anatase TiO2 co-doped with 3 Ga and 3 Ta on Ti sites per 8 formula units (one quasi-random cell, stress-free) was studied in LDA (remark: the same calculation in r2SCAN+rVV10 missed its lab check; these methods wrongly put other TiO2 phases below rutile), where its energy relative to the rutile phase equals 71.0 meV per formula unit.
an α-PbO2-type (TiO2)_16 cell with Ba occupying 1 and Ta occupying 2 of the Ti positions (lowest arrangement found, stress-free) was studied in HSE06 on r2SCAN+rVV10 geometries (remark: the same calculation in r2SCAN+rVV10 missed its lab check; the rutile cell is partly reconstructed; the rutile cell can't hold a distortion that may lower it; the α-PbO2-type cell is partly reconstructed; these methods wrongly put other TiO2 phases below rutile; the α-PbO2-type cell's phonons weren't tested), where its energy relative to the rutile phase equals -63.9 meV per formula unit.
Within LDA, anatase TiO2 with 2 In for Ti and 2 Ta for Ti in 8 formula units (lowest arrangement found, stress-free) (remark: the same calculation in r2SCAN+rVV10 missed its lab check; these methods wrongly put other TiO2 phases below rutile) is found to have an energy relative to the rutile phase of 11.1 meV per formula unit.
anatase TiO2 co-doped with 1 Be substituting for Ti and 2 interstitial H per 8 formula units (lowest arrangement found, stress-free) was studied in HSE06 on r2SCAN+rVV10 geometries (remark: the same calculation in r2SCAN+rVV10 missed its lab check; the rutile cell is partly reconstructed; these methods wrongly put other TiO2 phases below rutile), where its energy relative to the rutile phase equals 5.0 meV per formula unit.
anatase TiO2:Ta,N (1 Ta replacing Ti, 1 N replacing O, 8-formula-unit cell) (lowest arrangement found, stress-free) was studied in LDA (remark: the same calculation in r2SCAN+rVV10 missed its lab check; these methods wrongly put other TiO2 phases below rutile), where its energy relative to the rutile phase equals -43.5 meV per formula unit.
an α-PbO2-type TiO2 supercell (8 formula units) containing 4 Ce on the Ti sublattice (one quasi-random cell, stress-free) was studied in LDA (remark: the same calculation in r2SCAN+rVV10 missed its lab check; the rutile cell is partly reconstructed; the α-PbO2-type cell is probably only metastable; the α-PbO2-type cell is partly reconstructed; these methods wrongly put other TiO2 phases below rutile; the α-PbO2-type cell's phonons weren't tested), where its energy relative to the rutile phase equals -167.1 meV per formula unit.
Within LDA, Zr-substituted anatase TiO2 (2 Zr on Ti sites per 8 formula units) (one quasi-random cell, stress-free) (remark: the same calculation in r2SCAN+rVV10 missed its lab check; these methods wrongly put other TiO2 phases below rutile) is found to have an energy relative to the rutile phase of -41.2 meV per formula unit.
Within LDA, α-PbO2-type TiO2 with 2 Bi for Ti and 1 O vacancy in 12 formula units (lowest arrangement found, stress-free) (remark: the same calculation in r2SCAN+rVV10 missed its lab check; the rutile cell is partly reconstructed; the rutile cell can't hold a distortion that may lower it; the α-PbO2-type cell is partly reconstructed; these methods wrongly put other TiO2 phases below rutile; the α-PbO2-type cell's phonons weren't tested) is found to have an energy relative to the rutile phase of -119.7 meV per formula unit.
anatase TiO2 co-doped with 1 Mg and 2 Sb on Ti sites per 8 formula units (lowest arrangement found, stress-free) was studied in HSE06 on r2SCAN+rVV10 geometries (remark: the same calculation in r2SCAN+rVV10 missed its lab check; these methods wrongly put other TiO2 phases below rutile), where its energy relative to the rutile phase equals 21.0 meV per formula unit.
anatase TiO2 co-doped with 1 Y and 1 V on Ti sites per 8 formula units (lowest arrangement found, stress-free) was studied in r2SCAN+rVV10 (remark: this method missed its lab check; functionals give different forms of the rutile cell; these methods wrongly put other TiO2 phases below rutile), where its energy relative to the rutile phase equals -9.2 meV per formula unit.
anatase TiO2:Er,F (1 Er replacing Ti, 1 F replacing O, 8-formula-unit cell) (lowest arrangement found, stress-free) was studied in r2SCAN+rVV10 (remark: this method missed its lab check; these methods wrongly put other TiO2 phases below rutile), where its energy relative to the rutile phase equals -18.1 meV per formula unit.
Within PBEsol, an α-PbO2-type (TiO2)_8 cell with Al occupying 4 and Ta occupying 4 of the Ti positions (lowest arrangement found, stress-free) (remark: the same calculation in r2SCAN+rVV10 missed its lab check; these methods wrongly put other TiO2 phases below rutile; the α-PbO2-type cell's phonons weren't tested) is found to have an energy relative to the rutile phase of -88.1 meV per formula unit.